Relaxed structures from a DFT study of Cu on Zn's site at the Zn core of the 30° Shockley partial in ZnSe (F-43m)

They can include metastable forms and reference structures, such as a clean host or a free molecule. Learned potentials proposed many of the starting structures, and made any amorphous part.

The defect in the dipole's cell (CuSe288Zn287, net moment 1 μB), relaxed in r2SCAN:
576
Lattice="21.4935 -19.6491 0.9503 20.2659 19.6491 -1.1305 0 0 16.0278" pbc="T T T"
Se 11.009 9.383 -0.539
Zn 27.239 10.249 -0.52
Se 27.235 12.683 -0.481
Se 15.692 6.116 -0.379
Zn 24.962 6.965 -0.415
Se 17.989 9.386 -0.377
Se 24.937 9.409 -0.429
Zn 13.332 10.189 -0.438
Zn 20.304 10.208 -0.374
Se 13.356 12.66 -0.434
Se 20.314 12.663 -0.351
Zn 15.684 13.468 -0.362
Zn 22.63 13.495 -0.383
Zn 22.729 3.679 -0.27
Se 22.664 6.128 -0.349
Zn 18.006 6.929 -0.345
Se 22.669 15.947 -0.31
Zn 18.07 16.762 -0.266
Se 25.23 -0.424 -0.067
Zn 13.71 0.407 -0.059
Zn 20.605 0.405 -0.092
Se 16.156 -3.692 0.137
Zn 18.448 -2.867 0.076
Zn 25.427 -2.877 0.11
Se 30.2 -3.624 0.221
Se 13.916 -6.968 0.329
Zn 30.187 -6.113 0.319
Zn 11.546 -2.881 0.285
Zn 9.289 -6.169 0.535
Se 9.275 -3.746 0.601
Zn 32.548 -2.904 0.567
Se 37.232 -3.718 0.661
Zn 4.722 -2.858 0.758
Se 32.779 -0.419 0.85
Se 39.689 -0.426 0.81
Zn 37.399 0.411 0.846
Se 4.831 -0.404 0.895
Zn 9.398 0.327 0.996
Zn 2.551 0.43 0.97
Se 37.581 2.861 1.057
Zn 5.119 3.683 1.201
Zn 33.073 3.771 1.183
Zn 30.726 0.661 1.31
Se 33.063 6.196 1.266
Se 9.816 2.777 1.362
Se 30.744 3.027 1.43
Zn 7.517 6.909 1.4
Se 12.166 6.053 1.533
Zn 28.414 7.021 1.456
Se 28.405 9.45 1.473
Zn 26.082 13.497 1.538
Zn 12.179 3.555 1.58
Zn 26.172 3.713 1.646
Se 26.13 6.154 1.589
Zn 14.484 6.891 1.611
Se 14.494 9.364 1.573
Se 21.466 9.393 1.627
Zn 16.814 10.186 1.624
Zn 23.774 10.221 1.582
Se 16.839 12.65 1.641
Se 23.772 12.667 1.611
Se 16.953 2.85 1.722
Se 23.899 2.857 1.745
Zn 19.255 3.668 1.745
Se 19.186 6.121 1.665
Zn 21.493 6.942 1.652
Zn 19.16 13.476 1.657
Se 19.212 15.934 1.728
Zn 21.535 16.775 1.706
Se 21.775 -0.42 1.931
Se 28.702 -0.408 1.922
Zn 17.147 0.403 1.909
Zn 24.06 0.412 1.914
Se 14.87 -0.428 1.952
Se 24.257 -16.766 2.111
Zn 19.633 -15.949 2.135
Se 19.624 -3.684 2.089
Se 26.64 -3.673 2.14
Zn 14.975 -2.875 2.132
Zn 21.928 -2.871 2.079
Se 19.701 -13.496 2.209
Se 26.662 -13.503 2.229
Zn 22.022 -12.673 2.19
Se 22.042 -10.216 2.21
Zn 17.411 -9.396 2.246
Zn 24.364 -9.406 2.226
Se 17.382 -6.951 2.224
Se 24.355 -6.944 2.188
Zn 19.688 -6.134 2.175
Zn 26.677 -6.142 2.231
Zn 28.967 -2.88 2.178
Zn 15.114 -12.654 2.289
Se 29.02 -10.257 2.316
Se 15.102 -10.217 2.327
Se 31.353 -6.95 2.346
Zn 12.747 -6.147 2.335
Se 12.7 -3.719 2.286
Zn 31.339 -9.433 2.4
Zn 10.458 -9.401 2.479
Se 10.444 -6.972 2.525
Zn 33.688 -6.173 2.513
Se 33.734 -3.698 2.579
Zn 8.137 -2.874 2.616
Se 5.828 -3.716 2.744
Zn 36.084 -2.9 2.668
Se 36.236 -0.434 2.848
Zn 40.855 0.419 2.822
Se 8.239 -0.495 2.894
Zn 6.016 0.39 2.922
Zn 33.981 0.455 2.868
Se 1.384 -0.414 2.958
Zn 36.467 3.707 3.072
Se 6.272 2.846 3.207
Se 34.146 2.884 3.18
Zn 31.909 7.008 3.286
Zn 8.667 3.523 3.386
Se 8.675 6.039 3.407
Se 29.589 6.222 3.447
Zn 29.562 3.807 3.453
Zn 10.991 6.888 3.515
Se 11.005 9.373 3.466
Zn 27.238 10.247 3.488
Se 27.232 12.679 3.527
Se 13.427 2.808 3.625
Se 15.687 6.105 3.624
Zn 24.96 6.965 3.595
Se 17.987 9.382 3.629
Se 24.936 9.408 3.58
Zn 13.328 10.184 3.566
Zn 20.302 10.206 3.632
Se 13.355 12.657 3.572
Zn 15.684 13.465 3.644
Zn 22.628 13.493 3.624
Se 27.333 2.886 3.667
Zn 15.732 3.643 3.699
Zn 22.73 3.682 3.74
Se 22.663 6.129 3.66
Zn 18.001 6.923 3.66
Se 20.313 12.661 3.655
Se 22.667 15.944 3.697
Zn 18.072 16.761 3.74
Se 20.438 2.853 3.763
Se 11.412 -0.521 3.907
Se 18.317 -0.419 3.929
Se 25.246 -0.424 3.936
Zn 13.639 0.347 3.934
Zn 20.605 0.405 3.92
Zn 27.499 0.459 3.899
Se 20.771 -16.777 4.13
Zn 23.102 -15.946 4.116
Se 16.152 -3.689 4.142
Se 23.118 -3.682 4.096
Zn 18.446 -2.868 4.083
Zn 25.432 -2.881 4.123
Se 23.173 -13.489 4.191
Zn 18.56 -12.67 4.22
Zn 25.503 -12.679 4.224
Se 18.566 -10.22 4.245
Se 25.529 -10.214 4.235
Zn 20.881 -9.402 4.214
Se 20.861 -6.948 4.182
Zn 16.212 -6.134 4.228
Zn 23.176 -6.14 4.184
Se 30.204 -3.623 4.236
Se 16.244 -13.496 4.283
Zn 13.939 -9.402 4.338
Zn 27.859 -9.414 4.3
Se 13.913 -6.967 4.331
Se 27.865 -6.938 4.252
Zn 30.189 -6.119 4.329
Zn 11.552 -2.874 4.324
Se 11.626 -10.211 4.464
Zn 9.281 -6.157 4.548
Se 9.264 -3.738 4.61
Zn 32.556 -2.91 4.582
Se 37.232 -3.72 4.669
Zn 4.719 -2.863 4.769
Se 39.696 -0.427 4.818
Se 4.815 -0.409 4.908
Se 32.776 -0.419 4.867
Zn 37.41 0.413 4.864
Zn 2.54 0.432 4.971
Se 37.582 2.862 5.066
Zn 5.107 3.688 5.195
Zn 33.079 3.783 5.208
Se 33.063 6.203 5.277
Zn 30.743 0.661 5.408
Se 9.903 2.78 5.446
Zn 7.51 6.923 5.374
Se 30.75 3.028 5.456
Se 12.186 6.099 5.539
Zn 28.417 7.012 5.466
Se 28.406 9.441 5.477
Zn 26.087 13.505 5.544
Zn 12.212 3.626 5.586
Se 26.131 6.152 5.596
Zn 14.506 6.911 5.616
Se 14.501 9.378 5.579
Se 21.465 9.394 5.634
Zn 16.821 10.193 5.63
Zn 23.774 10.225 5.59
Se 16.842 12.654 5.648
Se 23.776 12.672 5.619
Se 16.947 2.85 5.725
Zn 26.17 3.713 5.671
Se 19.183 6.121 5.672
Zn 21.49 6.943 5.661
Zn 19.162 13.478 5.664
Se 19.213 15.936 5.735
Zn 21.535 16.777 5.713
Zn 10.297 0.32 5.82
Se 23.9 2.854 5.753
Zn 19.25 3.668 5.751
Se 21.782 -0.42 5.937
Se 28.704 -0.409 5.939
Zn 17.137 0.403 5.914
Zn 24.07 0.409 5.924
Se 14.858 -0.43 5.954
Se 24.249 -16.765 6.116
Zn 19.637 -15.948 6.142
Se 19.626 -3.683 6.095
Zn 14.982 -2.872 6.145
Zn 21.93 -2.872 6.087
Se 19.702 -13.495 6.216
Se 26.658 -13.498 6.227
Zn 22.024 -12.673 6.199
Se 22.043 -10.216 6.218
Zn 24.365 -9.406 6.235
Se 17.382 -6.95 6.229
Se 24.356 -6.944 6.197
Zn 19.689 -6.134 6.182
Zn 26.678 -6.146 6.245
Se 26.64 -3.674 6.152
Zn 28.967 -2.89 6.201
Zn 15.117 -12.65 6.299
Se 15.101 -10.214 6.333
Se 29.018 -10.248 6.313
Zn 17.412 -9.395 6.253
Zn 12.751 -6.165 6.347
Se 12.712 -3.737 6.3
Zn 31.341 -9.436 6.405
Se 31.355 -6.951 6.354
Zn 10.459 -9.41 6.484
Se 10.445 -6.982 6.526
Zn 33.69 -6.175 6.522
Se 33.735 -3.699 6.59
Zn 8.155 -2.871 6.644
Zn 36.086 -2.901 6.678
Se 5.841 -3.704 6.752
Zn 40.863 0.42 6.832
Se 8.21 -0.442 6.862
Se 36.238 -0.435 6.855
Zn 5.974 0.457 6.909
Zn 33.985 0.459 6.903
Se 1.39 -0.413 6.968
Zn 36.47 3.71 7.084
Se 6.278 2.89 7.202
Se 34.149 2.887 7.195
Zn 31.909 7.01 7.304
Zn 8.668 3.649 7.368
Se 8.666 6.117 7.4
Zn 29.565 3.806 7.492
Se 29.59 6.221 7.457
Zn 11.002 6.901 7.528
Se 11.008 9.383 7.476
Zn 27.238 10.248 7.492
Se 27.234 12.681 7.532
Se 13.446 2.838 7.632
Se 15.691 6.116 7.635
Zn 24.96 6.964 7.605
Se 17.988 9.387 7.637
Se 24.936 9.407 7.585
Zn 13.332 10.188 7.576
Zn 20.303 10.209 7.64
Se 13.357 12.658 7.58
Zn 22.629 13.496 7.631
Se 27.336 2.882 7.68
Zn 15.755 3.659 7.713
Se 22.663 6.128 7.665
Zn 18.006 6.93 7.67
Se 20.314 12.663 7.663
Zn 15.685 13.466 7.653
Se 22.668 15.947 7.704
Zn 18.073 16.76 7.748
Se 20.436 2.853 7.768
Zn 22.729 3.68 7.75
Se 18.317 -0.418 7.932
Se 25.248 -0.424 7.946
Zn 20.608 0.405 7.926
Zn 27.504 0.455 7.936
Se 11.463 -0.467 7.967
Zn 13.709 0.407 7.955
Se 20.773 -16.776 8.138
Zn 23.104 -15.946 8.126
Se 23.119 -3.682 8.104
Zn 18.449 -2.867 8.09
Zn 25.433 -2.88 8.138
Se 23.176 -13.489 8.199
Zn 18.56 -12.668 8.228
Zn 25.51 -12.684 8.234
Se 25.532 -10.218 8.244
Zn 20.881 -9.401 8.221
Se 20.861 -6.947 8.189
Zn 16.214 -6.136 8.235
Zn 23.175 -6.139 8.192
Se 16.157 -3.692 8.15
Se 30.206 -3.624 8.249
Se 16.244 -13.494 8.292
Se 18.566 -10.218 8.252
Zn 13.94 -9.405 8.349
Zn 27.864 -9.425 8.312
Se 13.916 -6.971 8.343
Se 27.867 -6.945 8.262
Zn 30.19 -6.119 8.34
Zn 11.545 -2.882 8.299
Se 11.625 -10.21 8.475
Zn 9.289 -6.171 8.548
Se 9.274 -3.747 8.614
Zn 32.559 -2.9 8.596
Se 37.234 -3.721 8.677
Zn 4.721 -2.857 8.772
Se 39.701 -0.427 8.822
Se 4.831 -0.404 8.908
Se 32.779 -0.417 8.883
Zn 37.418 0.415 8.872
Zn 9.398 0.327 9.009
Zn 2.551 0.431 8.984
Se 37.583 2.864 9.075
Zn 5.119 3.683 9.214
Zn 33.078 3.776 9.236
Se 33.065 6.201 9.289
Se 9.815 2.777 9.376
Zn 7.517 6.909 9.414
Zn 30.761 0.663 9.507
Se 30.752 3.032 9.483
Se 12.165 6.053 9.547
Zn 28.413 7.019 9.475
Se 28.405 9.449 9.482
Zn 12.178 3.555 9.594
Se 26.131 6.149 9.602
Zn 14.483 6.891 9.626
Se 14.493 9.364 9.587
Se 21.465 9.393 9.641
Zn 16.813 10.186 9.638
Zn 23.774 10.221 9.596
Se 23.772 12.667 9.625
Zn 26.082 13.497 9.55
Se 16.953 2.851 9.735
Zn 26.176 3.707 9.693
Se 19.186 6.121 9.679
Zn 21.493 6.942 9.668
Se 16.838 12.65 9.656
Zn 19.159 13.476 9.672
Se 19.212 15.934 9.743
Zn 21.534 16.775 9.721
Se 23.901 2.853 9.76
Zn 19.255 3.669 9.76
Se 21.785 -0.419 9.944
Zn 17.147 0.403 9.922
Zn 24.077 0.408 9.942
Se 14.87 -0.428 9.965
Se 28.704 -0.409 9.959
Se 24.257 -16.766 10.125
Zn 19.636 -15.947 10.15
Se 19.626 -3.682 10.102
Zn 14.975 -2.875 10.146
Zn 21.93 -2.87 10.095
Se 19.703 -13.494 10.223
Se 26.662 -13.503 10.242
Zn 22.024 -12.671 10.205
Se 22.043 -10.215 10.224
Zn 24.365 -9.404 10.241
Se 17.383 -6.949 10.238
Se 24.356 -6.943 10.203
Zn 19.69 -6.133 10.189
Se 26.642 -3.672 10.161
Zn 28.974 -2.884 10.222
Zn 15.116 -12.652 10.311
Se 29.02 -10.258 10.33
Se 15.103 -10.215 10.342
Zn 17.412 -9.394 10.262
Zn 12.747 -6.147 10.349
Zn 26.678 -6.14 10.251
Se 12.7 -3.719 10.299
Zn 31.338 -9.432 10.415
Se 31.353 -6.95 10.364
Zn 10.458 -9.401 10.494
Se 10.444 -6.972 10.538
Zn 33.689 -6.173 10.528
Se 33.737 -3.705 10.596
Zn 8.136 -2.875 10.629
Zn 36.082 -2.898 10.684
Se 5.827 -3.716 10.757
Zn 40.859 0.418 10.84
Se 8.238 -0.495 10.907
Se 36.255 -0.437 10.856
Zn 6.015 0.39 10.937
Zn 33.994 0.437 10.949
Se 1.387 -0.414 10.972
Zn 36.46 3.707 11.095
Se 6.272 2.846 11.221
Se 34.151 2.882 11.214
Zn 31.904 7.014 11.313
Zn 8.667 3.523 11.4
Se 8.675 6.039 11.421
Zn 29.579 3.814 11.542
Se 29.586 6.234 11.461
Zn 10.991 6.889 11.529
Se 11.004 9.372 11.48
Zn 27.238 10.247 11.5
Se 27.232 12.68 11.539
Se 13.426 2.809 11.639
Se 15.687 6.106 11.639
Zn 24.962 6.964 11.611
Se 17.987 9.382 11.644
Se 24.936 9.407 11.592
Zn 13.328 10.185 11.581
Zn 20.301 10.206 11.647
Se 13.354 12.655 11.587
Zn 22.628 13.493 11.638
Se 27.344 2.874 11.689
Zn 15.732 3.643 11.713
Se 22.665 6.128 11.673
Zn 18.001 6.924 11.674
Se 20.313 12.661 11.67
Zn 15.681 13.467 11.66
Se 22.666 15.944 11.712
Se 20.438 2.853 11.775
Zn 22.732 3.68 11.757
Zn 18.069 16.76 11.756
Se 11.412 -0.52 11.92
Se 18.318 -0.418 11.941
Zn 13.639 0.348 11.947
Zn 20.607 0.405 11.931
Se 25.266 -0.417 11.955
Zn 27.554 0.442 12.002
Se 20.773 -16.777 12.144
Zn 23.103 -15.946 12.13
Se 23.118 -3.681 12.11
Zn 18.446 -2.867 12.097
Zn 25.431 -2.871 12.146
Se 23.173 -13.489 12.205
Zn 18.561 -12.669 12.235
Zn 25.503 -12.679 12.238
Se 25.53 -10.215 12.249
Zn 20.882 -9.401 12.228
Se 20.862 -6.947 12.196
Zn 16.213 -6.132 12.242
Zn 23.176 -6.138 12.199
Se 16.152 -3.688 12.156
Se 16.248 -13.495 12.3
Se 18.568 -10.219 12.26
Zn 27.859 -9.412 12.314
Se 13.914 -6.963 12.345
Se 27.866 -6.939 12.267
Zn 30.188 -6.1 12.346
Se 30.212 -3.617 12.26
Zn 11.552 -2.874 12.337
Zn 13.94 -9.399 12.354
Se 11.626 -10.204 12.479
Zn 9.281 -6.157 12.56
Se 9.264 -3.738 12.623
Zn 32.572 -2.848 12.594
Se 37.231 -3.72 12.685
Zn 4.719 -2.864 12.783
Se 32.727 -0.409 12.846
Se 39.7 -0.428 12.834
Se 4.815 -0.409 12.923
Zn 37.41 0.405 12.884
Zn 2.54 0.431 12.988
Se 37.586 2.858 13.081
Zn 5.106 3.688 13.209
Zn 33.027 3.787 13.233
Se 33.069 6.214 13.293
Cu 30.747 0.664 13.422
Zn 7.51 6.923 13.387
Se 9.903 2.78 13.46
Se 30.757 2.992 13.47
Zn 28.417 7.022 13.48
Se 28.405 9.451 13.491
Zn 12.212 3.626 13.6
Se 12.186 6.099 13.553
Se 26.133 6.151 13.608
Zn 14.506 6.912 13.63
Se 14.501 9.379 13.593
Se 21.467 9.394 13.648
Zn 16.82 10.194 13.644
Zn 23.776 10.224 13.603
Se 23.777 12.672 13.632
Zn 26.088 13.504 13.557
Se 16.947 2.851 13.738
Zn 26.178 3.708 13.682
Se 19.184 6.121 13.685
Zn 21.492 6.942 13.674
Se 16.841 12.655 13.662
Zn 19.161 13.479 13.678
Zn 21.534 16.777 13.728
Zn 10.298 0.32 13.834
Se 23.901 2.854 13.766
Zn 19.251 3.667 13.764
Se 19.212 15.936 13.75
Se 21.779 -0.42 13.948
Zn 17.137 0.403 13.926
Zn 24.069 0.405 13.93
Se 14.858 -0.429 13.967
Se 28.758 -0.395 13.985
Se 24.249 -16.766 14.131
Se 19.624 -3.683 14.109
Zn 21.929 -2.871 14.099
Zn 19.636 -15.949 14.157
Se 19.703 -13.497 14.231
Se 26.658 -13.498 14.241
Zn 22.024 -12.674 14.213
Se 22.042 -10.218 14.232
Zn 24.363 -9.408 14.249
Se 17.383 -6.948 14.243
Se 24.353 -6.948 14.211
Zn 19.69 -6.133 14.196
Se 26.634 -3.682 14.164
Zn 14.983 -2.871 14.159
Zn 28.947 -2.829 14.198
Zn 15.117 -12.646 14.314
Se 15.104 -10.209 14.347
Se 29.018 -10.249 14.327
Zn 17.413 -9.393 14.267
Zn 26.674 -6.144 14.257
Se 12.712 -3.735 14.313
Zn 31.34 -9.433 14.418
Se 31.354 -6.952 14.366
Zn 12.751 -6.162 14.361
Zn 10.459 -9.406 14.499
Se 10.445 -6.977 14.54
Zn 33.687 -6.169 14.534
Se 33.735 -3.7 14.6
Zn 8.155 -2.871 14.658
Zn 36.077 -2.891 14.691
Se 5.841 -3.704 14.766
Zn 33.93 0.437 14.83
Zn 40.859 0.418 14.849
Se 8.21 -0.442 14.877
Se 36.219 -0.429 14.866
Zn 5.974 0.457 14.923
Se 1.389 -0.413 14.984
Zn 36.456 3.702 15.092
Se 6.278 2.89 15.216
Se 34.148 2.871 15.195
Zn 31.903 7.015 15.308
Zn 8.668 3.649 15.382
Zn 29.582 3.813 15.428
Se 8.666 6.117 15.414
Se 29.585 6.236 15.473
Zn 11.002 6.902 15.542
Se 13.446 2.839 15.646
Se 27.344 2.885 15.689
Zn 15.755 3.659 15.726
Se 20.436 2.853 15.781
Se 18.315 -0.418 15.945
Zn 27.492 0.44 15.88
Se 11.463 -0.466 15.981
Zn 23.104 -15.947 16.141
Se 23.114 -3.684 16.118
Se 20.774 -16.777 16.153
Se 23.176 -13.49 16.214
Zn 18.558 -12.671 16.241
Zn 25.509 -12.684 16.248
Zn 20.88 -9.403 16.234
Se 20.859 -6.949 16.203
Zn 16.214 -6.135 16.249
Zn 23.173 -6.14 16.204
Se 16.245 -13.498 16.303
Se 18.566 -10.22 16.266
Se 25.531 -10.22 16.258
Zn 27.863 -9.425 16.325
Se 27.866 -6.947 16.274
Zn 13.94 -9.403 16.361
Se 11.625 -10.204 16.489
